Computed values

Within mBJ, Mg3MoN4 (space group Pmn2_1, orthorhombic) is found to have a theoretical width of the largest electronic gap close to E_F of 3.667 eV and a theoretical energy separation between the highest filled and lowest empty states of 3.667 eV.